Calculated properties

When H interstitial in an amorphous In-Zn mixed oxide (In:Zn = 1:2 by moles of metal) (-1 charge state, hydroxyl O coordinated to Zn (2.05 Å), In (2.17 Å) and Zn (2.38 Å), H 2.5 Å from its second-nearest O) is calculated with DFT (r2SCAN) (remark: a learned potential made the glass; this method's wavenumbers just missed their lab check), the calculated harmonic O-H stretch frequency is 3732 1/cm, the r(O–H) is 0.966 angstrom and the Bader atomic charge of H is 0.57 e.